transition-state theory on rev-vdW-DF2//r²SCAN+rVV10 predicts that the reaction O-H* + Hf(NMe2)4 → O-Hf(NMe2)3* + HNMe2 (Hf(NMe2)4 = tetrakis(dimethylamido)hafnium) at a full inhibitor layer of (dimethylamino)trimethylsilane (bound by SiMe3(NMe2) + H* → SiC3H9* + C2H7N; 3.1 per nm²) on hydroxylated monoclinic HfO2(-111), with 2.3 terminal OH and 2.3 bridging OH per nm² (1.31 nm² cell, gas at 10 Pa) (remark: not checked against measurements; from a constrained structure, not a true saddle; with estimated vibrations) has a log10 of the first-order rate constant for reaction of the adsorbed species, in s⁻¹, at 250 °C of -39.5.